At the r²SCAN+rVV10 level, KBi(C2O4)2·5H2O (space group Fdd2, no. 43) shows an incompressibility of 40 GPa.
According to r²SCAN+U, ScTaV2O6 (space group R3) has an incompressibility of 179 GPa.
According to r²SCAN+rVV10, Ag2ZnSnTeS3 (space group Cm) has an incompressibility of 58 GPa.
According to r²SCAN, BaAg5Ga2 (space group Immm) has an incompressibility of 63 GPa.
At the r²SCAN level, V6Ge5 (space group Ibam, no. 72) shows an incompressibility of 123 GPa.
At the r²SCAN+rVV10 level, CdTlSb (space group Pnma, no. 62) shows an incompressibility of 42 GPa.
At the r²SCAN level, Mg4RuIrGe2 (space group P-6m2, no. 187) shows an incompressibility of 103 GPa.
According to r²SCAN, RuPtP (space group Pnma, no. 62) has an incompressibility of 237 GPa.